Computed values

With transition-state theory on optB88-vdW//r²SCAN+rVV10, we obtain for bis(ethylcyclopentadienyl)ruthenium adsorbed on a full inhibitor layer of butanethiol (bound by BuSH → C4H9S* + H*; 2.5 per nm²) on clean TiC (100) facet (1.21 nm² cell) (remark: not checked against measurements; with estimated vibrations) an Arrhenius activation energy for molecular desorption (250 °C) of 1.18 eV, a log10 k$_{des}$ (k$_{des}$ in s⁻¹) for desorption of the intact molecule at 150 °C of 4.2, a log10 k$_{des}$ (k$_{des}$ in s⁻¹) for desorption of the intact molecule at 250 °C of 6.9 and a log10 k$_{des}$ (k$_{des}$ in s⁻¹) for desorption of the intact molecule at 350 °C of 8.7.
Calculations on the reaction SiH3(NiPr2) → SiH3* + NiPr2* (SiH3(NiPr2) = (diisopropylamino)silane) at a full inhibitor layer of aniline (bound by aniline → C6H6N* + ½ H2; 2.7 per nm²) on bare W(110) (1.48 nm² cell) with rev-vdW-DF2//r²SCAN+rVV10 (remark: not checked against measurements; from a constrained structure, not a true saddle; the inhibitors move aside, over an unknown barrier) yield an apparent activation energy relative to the separated reactants of 1.71 eV, an E$_{TS}$ − E$_{IS}$, with the adsorbed state as initial state (IS) of 3.21 eV and a ΔE$_{TS}$ = E$_{TS}$(with inhibitor) − E$_{TS}$(without inhibitor), best site on each surface of 4.32 eV.
With optB88-vdW//r²SCAN+rVV10, we obtain for the reaction [C4H11O3Si]* + Mo(CO)6 → [C4H11O3Si]Mo(CO)5* + CO at a full inhibitor layer of butyltrihydroxysilane (bound by Si(nBu)(OH)3 → SiC4H11O3* + ½ H2; 5.6 per nm²) on clean TiN (100) facet (1.78 nm² cell) (remark: not checked against measurements; from a constrained structure, not a true saddle) an apparent activation energy relative to the separated reactants of 6.23 eV and an E$_{TS}$ − E$_{IS}$, with the adsorbed state as initial state (IS) of 6.66 eV.
With optB88-vdW//r²SCAN+rVV10, we obtain for the reaction O-H* + CoCp2 → O-Co(C5H5)* + CpH (CoCp2 = bis(cyclopentadienyl)cobalt) on amorphous HfO2 with 6.7 OH per nm² (1.19 nm² cell) (remark: not checked against measurements; one patch of a glass that a learned potential made) a ΔE$_r$ for forming the adsorbed products from the non-interacting reactants of -0.59 eV.
With r²SCAN+rVV10, we obtain for the reaction Mo(NMe2)3* + H2 → MoH(NMe2)2* + HNMe2 on amorphous MoO3 with 4.1 OH per nm² (a model of molybdenum's native oxide), carrying the product of O-H* + Mo(NMe2)4 → O-Mo(NMe2)3* + HNMe2 (1.46 nm² cell) (remark: not checked against measurements; a spin crossing wasn't calculated; includes a rearrangement of the surface; its electronic state is in doubt; one patch of a glass that a learned potential made; the precursor's own reaction is doubtful) an E$_{TS}$ − E$_{IS}$, with the adsorbed state as initial state (IS) of 1.00 eV.
Calculations on the reaction C4H9S* → C4H8 + SH* at a full inhibitor layer of butanethiol (bound by BuSH → C4H9S* + H*; 3.6 per nm²) on bare CoSi$_2$(111) slab with a Si-Co-Si top trilayer (1.10 nm² cell) with optB88-vdW//r²SCAN+rVV10 (remark: r2SCAN+rVV10 missed its lab check on layers' densities and losses; a higher saddle may lie on the way; a structure isn't fully relaxed) yield an activation energy of 1.35 eV.
Calculations on the reaction Mo(CO)2(NO)* + H2 → Mo(CO)(NO)(H2)* + CO on methylated amorphous SiO2 (a model of SiOCH), with 2.8 Si-CH3 and 1.4 OH per nm², carrying the product of O-H* + Mo(MeCp)(CO)2(NO) → O-Mo(CO)2(NO)* + MeCpH (1.45 nm² cell) with ωB97M-V//r²SCAN+rVV10 (remark: not checked against measurements; a lower path may exist; one patch of a glass that a learned potential made; the slab may have a lower form) yield an E$_{TS}$ − E$_{IS}$, with the adsorbed state as initial state (IS) of 1.55 eV and an apparent activation energy relative to the separated reactants of 1.49 eV.
Calculations on the reaction Cl* + MoO2Cl2 → MoO2Cl3* (bound by one of its O in the place of that Cl) on Cu(100) surface with a c(2×2) half layer of Cl in fourfold hollows (1.01 nm² cell) with RPBE//r²SCAN+rVV10 (remark: not checked against measurements; the product is barely a minimum) yield a ΔE$_r$ for forming the adsorbed products from the non-interacting reactants of 1.75 eV.